First-principles data

crystal	case	functional	remark	log10 k for the surface reaction of the adsorbed reactant (k in s⁻¹, 100 °C)	log10 k for the surface reaction of the adsorbed reactant (k in s⁻¹, 200 °C)	log10 k for the surface reaction of the adsorbed reactant (k in s⁻¹, 300 °C)	log10 k for the surface reaction of the adsorbed reactant (k in s⁻¹, 400 °C)
(101) surface of α-cristobalite SiO2 with 4.9 Q³ silanols per nm²	reaction O-Zr(NMe2)(OH)2* + H2O → O-Zr(OH)3* + HNMe2 (co-reactant's ligand exchange; following O-H* + Zr(NMe2)4 → O-Zr(NMe2)3* + HNMe2 and then O-Zr(NMe2)3* + H2O → O-Zr(NMe2)2(OH)* + HNMe2 and then O-Zr(NMe2)2(OH)* + H2O → O-Zr(NMe2)(OH)2* + HNMe2; the grafted Zr is bonded to one O and one OH of the surface), periodic cell with a 1.63 nm² cross section	transition-state theory on rev-vdW-DF2//r2SCAN+rVV10	r2SCAN+rVV10 missed its lab check on barriers	9.7	10.5	11.0	11.4